* Co-doped Σ13 (320)[001] symmetric tilt GB in fcc Cu, areal solute density 1.45 atoms/nm²: r2SCAN (remark: this method missed its lab check; the solute's site lies off the boundary plane) E_seg at the most stable site (reference: most stable site in bulk Cu, negative = bound) -0.01 eV